{"compound": "Zr-Co-Pd-In compound ZrCoPdIn", "space_group": "F-43m", "method": "r2SCAN", "colour CIELAB (L*)": 74, "colour CIELAB (a*)": -1, "colour CIELAB (b*)": 3, "colour CIELAB (C*)": 3}
{"compound": "Co-Pd-Ag compound CoPd2Ag", "space_group": "P4/mmm", "method": "r2SCAN", "colour CIELAB (L*)": 86, "colour CIELAB (a*)": 0.00, "colour CIELAB (b*)": 5, "colour CIELAB (C*)": 5}
{"compound": "Hf-Ta-Zn compound Hf3TaZn2", "space_group": "P4/mmm", "method": "r2SCAN", "colour CIELAB (L*)": 77, "colour CIELAB (a*)": 0.00, "colour CIELAB (b*)": 1, "colour CIELAB (C*)": 1}
{"compound": "CaPd2Bi2", "space_group": "P21/m", "method": "r2SCAN", "colour CIELAB (L*)": 73, "colour CIELAB (a*)": 2, "colour CIELAB (b*)": 5, "colour CIELAB (C*)": 5}
{"compound": "zirconium nickel boride ZrNi2B2", "space_group": "Cmc21", "method": "r2SCAN", "colour CIELAB (L*)": 79, "colour CIELAB (a*)": -1, "colour CIELAB (b*)": 8, "colour CIELAB (C*)": 8}
{"compound": "Sc-Ir-Ga compound Sc2IrGa", "space_group": "P4/mmm", "method": "r2SCAN", "colour CIELAB (L*)": 77, "colour CIELAB (a*)": 2, "colour CIELAB (b*)": 7, "colour CIELAB (C*)": 7}
{"compound": "Sc-Ir-Ga compound Sc3Ir2Ga", "space_group": "P4/mmm", "method": "r2SCAN", "colour CIELAB (L*)": 77, "colour CIELAB (a*)": 2, "colour CIELAB (b*)": 10, "colour CIELAB (C*)": 10}
{"compound": "La2RhGe3", "space_group": "Fmmm", "method": "r2SCAN", "colour CIELAB (L*)": 75, "colour CIELAB (a*)": 0.00, "colour CIELAB (b*)": 3, "colour CIELAB (C*)": 3}
{"compound": "Mg-Zn-Ga compound MgZnGa2", "space_group": "Cmcm", "method": "r2SCAN", "colour CIELAB (L*)": 90, "colour CIELAB (a*)": -2, "colour CIELAB (b*)": -2, "colour CIELAB (C*)": 3}
{"compound": "Mg-Ni-Zn compound Mg2NiZn2", "space_group": "Ibam", "method": "r2SCAN", "colour CIELAB (L*)": 87, "colour CIELAB (a*)": 1, "colour CIELAB (b*)": 3, "colour CIELAB (C*)": 3}
{"compound": "Cr-Mn-Co compound Cr2MnCo", "space_group": "F-43m", "method": "r2SCAN", "colour CIELAB (L*)": 80, "colour CIELAB (a*)": 0.00, "colour CIELAB (b*)": 0.00, "colour CIELAB (C*)": 0.00}
{"compound": "Ca-La-Ru compound Ca2La3Ru", "space_group": "Immm", "method": "r2SCAN", "colour CIELAB (L*)": 78, "colour CIELAB (a*)": 1, "colour CIELAB (b*)": 8, "colour CIELAB (C*)": 8}
{"compound": "lanthanum nickel ruthenium boride LaNi2RuB", "space_group": "P4/mmm", "method": "r2SCAN", "colour CIELAB (L*)": 79, "colour CIELAB (a*)": 0.00, "colour CIELAB (b*)": 1, "colour CIELAB (C*)": 1}
{"compound": "Rh5IrPt6", "space_group": "Immm", "method": "r2SCAN", "colour CIELAB (L*)": 91, "colour CIELAB (a*)": 0.00, "colour CIELAB (b*)": 2, "colour CIELAB (C*)": 2}
{"compound": "Pb2OsO6", "space_group": "P21/c", "method": "r2SCAN", "colour CIELAB (L*)": 65, "colour CIELAB (a*)": 3, "colour CIELAB (b*)": 7, "colour CIELAB (C*)": 7}
{"compound": "Mn-Ru compound Mn2Ru", "space_group": "Cmcm", "method": "r2SCAN", "colour CIELAB (L*)": 81, "colour CIELAB (a*)": 0.00, "colour CIELAB (b*)": 1, "colour CIELAB (C*)": 1}
{"compound": "hafnium iridium aluminum germanide Hf3IrAl3Ge2", "space_group": "P-62m", "method": "r2SCAN", "colour CIELAB (L*)": 78, "colour CIELAB (a*)": -2, "colour CIELAB (b*)": 8, "colour CIELAB (C*)": 8}
{"compound": "Y6Rh5Pt", "space_group": "Cmmm", "method": "r2SCAN", "colour CIELAB (L*)": 73, "colour CIELAB (a*)": 7, "colour CIELAB (b*)": 15, "colour CIELAB (C*)": 16}
{"compound": "La", "space_group": "P6/mmm", "method": "r2SCAN", "colour CIELAB (L*)": 87, "colour CIELAB (a*)": 0.00, "colour CIELAB (b*)": -1, "colour CIELAB (C*)": 1}
{"compound": "YScP2", "space_group": "P4/mmm", "method": "r2SCAN", "colour CIELAB (L*)": 69, "colour CIELAB (a*)": 1, "colour CIELAB (b*)": 1, "colour CIELAB (C*)": 2}
{"compound": "MgZrPd2Ag2In2", "space_group": "P-4m2", "method": "r2SCAN", "colour CIELAB (L*)": 75, "colour CIELAB (a*)": 5, "colour CIELAB (b*)": 4, "colour CIELAB (C*)": 7}
{"compound": "scandium tungsten antimonide Sc6WSb2", "space_group": "P-62m", "method": "r2SCAN", "colour CIELAB (L*)": 74, "colour CIELAB (a*)": 9, "colour CIELAB (b*)": 3, "colour CIELAB (C*)": 9}
{"compound": "Mn2Fe4GeSi", "space_group": "P-4m2", "method": "r2SCAN", "colour CIELAB (L*)": 77, "colour CIELAB (a*)": 0.00, "colour CIELAB (b*)": 2, "colour CIELAB (C*)": 2}
{"compound": "Pd-Au-Ga compound PdAu3Ga2", "space_group": "C2/m", "method": "r2SCAN", "colour CIELAB (L*)": 86, "colour CIELAB (a*)": 1, "colour CIELAB (b*)": 9, "colour CIELAB (C*)": 9}
{"compound": "Zr-Cu-In compound Zr4Cu2In5", "space_group": "P2/m", "method": "r2SCAN", "colour CIELAB (L*)": 78, "colour CIELAB (a*)": 0.00, "colour CIELAB (b*)": 4, "colour CIELAB (C*)": 4}
{"compound": "vanadium aluminum boride VAlB", "space_group": "Cmcm", "method": "r2SCAN", "colour CIELAB (L*)": 77, "colour CIELAB (a*)": 0.00, "colour CIELAB (b*)": 2, "colour CIELAB (C*)": 2}
{"compound": "Sc4PtCu3", "space_group": "P4/mmm", "method": "r2SCAN", "colour CIELAB (L*)": 69, "colour CIELAB (a*)": 7, "colour CIELAB (b*)": 17, "colour CIELAB (C*)": 18}
{"compound": "Mg-Pt-In compound Mg2Pt4In3", "space_group": "Cmce", "method": "r2SCAN", "colour CIELAB (L*)": 82, "colour CIELAB (a*)": 1, "colour CIELAB (b*)": 8, "colour CIELAB (C*)": 8}
{"compound": "Ca-Pd-Al compound Ca2Pd4Al3", "space_group": "Cmce", "method": "r2SCAN", "colour CIELAB (L*)": 81, "colour CIELAB (a*)": 2, "colour CIELAB (b*)": 7, "colour CIELAB (C*)": 7}
{"compound": "Cu-Au-Al compound Cu3Au3Al2", "space_group": "Pmmm", "method": "r2SCAN", "colour CIELAB (L*)": 80, "colour CIELAB (a*)": 4, "colour CIELAB (b*)": 2, "colour CIELAB (C*)": 5}
{"compound": "Zr5Si3N", "space_group": "P63/mcm", "method": "r2SCAN", "colour CIELAB (L*)": 75, "colour CIELAB (a*)": 1, "colour CIELAB (b*)": 0.00, "colour CIELAB (C*)": 1}
{"compound": "CaAgAu3", "space_group": "Cmcm", "method": "r2SCAN", "colour CIELAB (L*)": 82, "colour CIELAB (a*)": 2, "colour CIELAB (b*)": 6, "colour CIELAB (C*)": 7}